DFT results

formula; symmetry; theory; formation energy [eV/atom]
LaMgNi2; Pnma; r2SCAN; -0.2
Y3C2; P-3m1, No. 164; r2SCAN; -0.4